{"compound": "Si2Te", "space_group": "Cmcm", "method": "HSE06+D3", "V/N [Å³ per atom]": 24.6}
{"compound": "In2Mg3S6", "space_group": "R3", "method": "r2SCAN", "ε_∞ (r2SCAN)": 4.44}
{"compound": "GaNi4Y2Si3", "space_group": "P-4m2", "method": "r2SCAN", "blueshift of the highest-frequency Raman-active mode under 1% linear compression [cm⁻¹]": 22.5}
{"compound": "Cu2BeGeTe4", "space_group": "I-42m", "method": "r2SCAN", "total magnetic moment per atom [μB/atom]": 0.00}
{"compound": "Cu3Ba2O5", "space_group": "Cmmm", "method": "Boltzmann equation in the hybrid HSE06", "remark": "without scattering by spins", "κ_L,max/κ_L,min at 300 K (HSE06, BTE)": 2.14, "lowest directional lattice thermal conductivity at 300 K from the Boltzmann transport equation with HSE06 [W m-1 K-1]": 3.15, "orientation-averaged phonon thermal conductivity at 300 K calculated with the HSE06 hybrid functional [W m-1 K-1]": 4.99}
{"compound": "La2Ni4GeP3", "space_group": "P4mm", "method": "r2SCAN", "r²SCAN fraction of the positive part of CTE(300 K) compensated by modes with γ_i < 0 [%]": 0.00, "mean linear thermal expansion coefficient at 300 K within the full quasi-harmonic approximation (r2SCAN) [10⁻⁶/K]": 33.6}
{"compound": "Sc2Cu2O5", "space_group": "Pna21", "method": "r2SCAN+U with the gap of HSE06, with independent particles", "extinction coefficient k of the film at 193 nm": 0.41, "film RI at 193 nm": 2.39}
{"compound": "Ni5Fe7", "space_group": "Cmmm", "method": "r2SCAN", "average interband ε_2 from 800 to 2500 nm": 28.2, "average 700–1350 nm optical absorption per particle volume for a small spherical nanoparticle in water [μm² per μm³]": 4.9, "average 400–700 nm optical absorption per particle volume for a small spherical nanoparticle in water [μm² per μm³]": 14.2}
{"compound": "V3NbO8", "space_group": "Cm", "method": "r2SCAN+U, with HSE06's ε∞", "max. Gamma-point phonon frequency (incl. LO/TO splitting) [cm⁻¹]": 957, "greatest of the three principal refractive indices": 2.34}
{"compound": "MnMoV6", "space_group": "P4/mmm", "method": "r2SCAN, for the best-conducting or the mean polarisation", "remark": "above a zero of ε1 at 1.42 eV that is too damped to count", "lowest plasmon energy ħω_p (highest-conductivity or averaged polarization) [eV]": 10.64}
{"compound": "AlGaAsP", "space_group": "Cc", "system": "temperature: 300", "method": "r2SCAN", "lattice thermal conductivity along the most conductive direction at 300 K (BTE, r2SCAN) [W m-1 K-1]": 34.41, "isotropic average of the lattice thermal conductivity tensor at 300 K without isotopic disorder (phonon Boltzmann equation, r2SCAN meta-GGA) [W m-1 K-1]": 33.65, "r2SCAN four-phonon scattering fraction for heat-carrying modes at 300 K [%]": 6.09, "r2SCAN BTE mean free path Λ_50 at 50% thermal conductivity accumulation at 300 K [nm]": 312.9, "lattice thermal conductivity along the a axis at 300 K from the Boltzmann transport equation with r2SCAN [W m-1 K-1]": 33.37, "b-axis lattice thermal conductivity at 300 K from the Boltzmann transport equation with r2SCAN [W m-1 K-1]": 31.40}
{"compound": "zircon-type TaBO4", "method": "r2SCAN with the gap of HSE06, with independent particles", "largest principal refractive index at 633 nm": 2.17}
{"compound": "Zn6Ba2Ge3", "space_group": "P-62m", "method": "r2SCAN", "formation energy [eV/atom]": -0.36}
{"compound": "CrTlTeO6", "space_group": "P-31c", "method": "r2SCAN+U", "total magnetic moment per atom [μB/atom]": 0.00}
{"compound": "Na6SnBr8", "space_group": "Fm-3m", "method": "HSE06", "calculated E_g^dir [eV]": 4.07, "calculated density [g/cm^3]": 3.38, "decomposition energy (negative if stable) [meV per atom]": 4}
{"compound": "MgGeP2", "space_group": "I-42d", "method": "Kwant, on bands from HSE06 with spin-orbit coupling", "forward-bias peak tunneling current [log₁₀ of A/cm²]": -5.5, "tunneling resistance-area product (RA) at zero bias [log₁₀ of Ω cm²]": 3.7, "tunneling current density at 0.3 V reverse bias [log₁₀ of A/cm²]": -2.74}